## tetragonal AgPt2B2 (I4/mmm)
DFT (r2SCAN) results
R at λ = 450 nm: 52 %
R at λ = 550 nm: 53 %
R at λ = 633 nm: 45 %
R at λ = 650 nm: 44 %

## tetragonal ZnAuYLa (P4mm)
DFT (r2SCAN) results
R at λ = 450 nm: 57 %
R at λ = 550 nm: 52 %
R at λ = 633 nm: 56 %
R at λ = 650 nm: 56 %

## tetragonal SnPd6Ti (P4/mmm)
DFT (r2SCAN) results
R at λ = 450 nm: 62 %
R at λ = 550 nm: 68 %
R at λ = 633 nm: 64 %
R at λ = 650 nm: 62 %

## rhombohedral SnIn4AgS8 (R3m)
DFT (r2SCAN) results
R at λ = 450 nm: 27 %
R at λ = 550 nm: 22 %
R at λ = 633 nm: 20 %
R at λ = 650 nm: 20 %

## orthorhombic CoTi3N (Cmcm)
DFT (r2SCAN) results
R at λ = 450 nm: 51 %
R at λ = 550 nm: 50 %
R at λ = 633 nm: 52 %
R at λ = 650 nm: 52 %

## trigonal Ag4Mg2Sc3 (P-3m1)
DFT (r2SCAN) results
R at λ = 450 nm: 49 %
R at λ = 550 nm: 49 %
R at λ = 633 nm: 57 %
R at λ = 650 nm: 58 %

## monoclinic SnRh4Ge3 (Pm)
DFT (r2SCAN) results
R at λ = 450 nm: 47 %
R at λ = 550 nm: 52 %
R at λ = 633 nm: 51 %
R at λ = 650 nm: 51 %

## monoclinic Zn11CuSr (C2/m)
DFT (r2SCAN) results
R at λ = 450 nm: 73 %
R at λ = 550 nm: 72 %
R at λ = 633 nm: 73 %
R at λ = 650 nm: 74 %

## hexagonal CuErGe (P63mc)
DFT (r2SCAN) results
R at λ = 450 nm: 52 %
R at λ = 550 nm: 63 %
R at λ = 633 nm: 62 %
R at λ = 650 nm: 61 %

## tetragonal Cu3IrY2Ge4 (P-4m2)
DFT (r2SCAN) results
R at λ = 450 nm: 53 %
R at λ = 550 nm: 50 %
R at λ = 633 nm: 54 %
R at λ = 650 nm: 55 %

## Y4AgTe3 (Cmmm)
r²SCAN+rVV10 results
R at λ = 450 nm: 25 %
R at λ = 550 nm: 30 %
R at λ = 633 nm: 36 %
R at λ = 650 nm: 37 %

## Sc6IrSn2 (P-62m)
DFT (r2SCAN) results
R at λ = 450 nm: 39 %
R at λ = 550 nm: 41 %
R at λ = 633 nm: 39 %
R at λ = 650 nm: 40 %